Relaxed structures from a DFT study of the gas-phase reaction Mo(CO)5 + Si(NH2)4 → MoH(NHSi(NH2)3)(CO)5; second reactant: a molecular model of an amino group, surface modeled: silicon nitride

They can include metastable forms and fragments. Learned potentials proposed many of the starting structures.

A free molecule (5 C, 8 H, 1 Mo, 4 N, 5 O and 1 Si atoms, singlet), relaxed in ωB97X-D3(BJ):
24
pbc="F F F"
Mo 1.121 -0.103 -1.251
C 3.062 -0.461 -0.616
O 4.125 -0.659 -0.262
C 1.515 1.897 -0.751
O 1.705 2.956 -0.392
C -0.859 0.235 -1.796
O -1.904 0.443 -2.192
C 1.452 0.503 -3.113
O 1.638 0.865 -4.192
C 0.538 -2.115 -1.161
O 0.221 -3.2 -1.067
H 1.842 -0.962 -2.567
N 0.572 -0.091 0.805
H 1.273 0.251 1.45
Si -1.004 0.037 1.439
N -1.997 1.41 1.116
H -1.793 2.3 1.542
H -2.511 1.512 0.256
N -1.916 -1.231 0.681
H -1.569 -2.175 0.764
H -2.918 -1.222 0.81
N -0.814 0.089 3.155
H -1.623 0.247 3.736
H -0.156 -0.526 3.606
